DFT results

Calculations on electrons in CsHSeO4 in P21/c with HSE06 + spin-orbit coupling yield a highest power factor normalised by the relaxation time at 300 K of 3.0 ×10¹⁰ W/(m K² s), a highest power factor normalised by the relaxation time at 600 K of 8.1 ×10¹⁰ W/(m K² s) and a highest power factor normalised by the relaxation time at 900 K of 14 ×10¹⁰ W/(m K² s).
With HSE06 + spin-orbit coupling, we obtain for CB electrons in tetragonal ZnCaAsF in P4/nmm, No. 129 a highest power factor normalised by the relaxation time at 300 K of 12 ×10¹⁰ W/(m K² s), a highest power factor normalised by the relaxation time at 600 K of 36 ×10¹⁰ W/(m K² s) and a highest power factor normalised by the relaxation time at 900 K of 67 ×10¹⁰ W/(m K² s).
Calculations on mobile holes (h⁺) in monoclinic MoO3 in Pc, No. 7 with HSE06 + spin-orbit coupling yield a highest power factor normalised by the relaxation time at 300 K of 30 ×10¹⁰ W/(m K² s), a highest power factor normalised by the relaxation time at 600 K of 61 ×10¹⁰ W/(m K² s) and a highest power factor normalised by the relaxation time at 900 K of 78 ×10¹⁰ W/(m K² s).
Calculations on CB electrons in trigonal LaSiBO5 in P31, No. 144 with r2SCAN + spin-orbit coupling (remark: The electrons are so heavy that they may hop rather than move in bands, which the calculation assumes) yield a highest power factor normalised by the relaxation time at 300 K of 0.95 ×10¹⁰ W/(m K² s), a highest power factor normalised by the relaxation time at 600 K of 0.76 ×10¹⁰ W/(m K² s) and a highest power factor normalised by the relaxation time at 900 K of 0.62 ×10¹⁰ W/(m K² s).
With HSE06 + spin-orbit coupling, we obtain for CB electrons in tetragonal Zr3HfO8 in I-42m, No. 121 a highest power factor normalised by the relaxation time at 300 K of 6.0 ×10¹⁰ W/(m K² s), a highest power factor normalised by the relaxation time at 600 K of 23 ×10¹⁰ W/(m K² s) and a highest power factor normalised by the relaxation time at 900 K of 41 ×10¹⁰ W/(m K² s).
With HSE06 + spin-orbit coupling, we obtain for mobile holes (h⁺) in monoclinic Ag2SiTe3 in Cc, No. 9 a (PF/τ)_max (300 K, abs(S) ≥ 100 μV/K) of 5.3 ×10¹⁰ W/(m K² s).
Calculations on mobile holes (h⁺) in orthorhombic Cu2O in Cmcm, No. 63 with r2SCAN + spin-orbit coupling (remark: The undoped crystal's own electrons and holes change the coefficient by 10 μV/K or more up to 10¹⁸ per cm³ at 600 K and up to 10¹⁹ at 900 K, and the second set's often at heavier doping and lower temperature too. Those values, of which some even have their sign reversed, hang on the gap, and on giving electrons and holes the same relaxation time. r2SCAN usually makes a gap too narrow. HSE06 gives these bands a gap of 1.89 eV) yield a highest power factor normalised by the relaxation time at 300 K of 29 ×10¹⁰ W/(m K² s), a highest power factor normalised by the relaxation time at 600 K of 61 ×10¹⁰ W/(m K² s) and a highest power factor normalised by the relaxation time at 900 K of 79 ×10¹⁰ W/(m K² s).
With HSE06 + spin-orbit coupling, we obtain for CB electrons in orthorhombic Al5Sb3Te3 in Pmm2, No. 25 a highest power factor normalised by the relaxation time at 300 K of 15 ×10¹⁰ W/(m K² s), a highest power factor normalised by the relaxation time at 600 K of 49 ×10¹⁰ W/(m K² s) and a highest power factor normalised by the relaxation time at 900 K of 87 ×10¹⁰ W/(m K² s).